Simulation summary

At the rev-vdW-DF2 level, Ti4AlSiN2 in P-6m2 shows a DOS near EF (about ±0.2 eV) of 0.464 states/eV per atom.
According to BEEF-vdW, MgAl2Te4 in R-3m has a formation energy from the elements of -0.54 eV/atom.
According to mBEEF, Pb3HgSeTe3 in Amm2 has a directionally averaged hole effective mass (harmonic mean) of 0.308 m_e.
According to r2SCAN+rVV10, SnPbMg2SeTe3 in Pm has a formation energy from the elements of -0.71 eV/atom.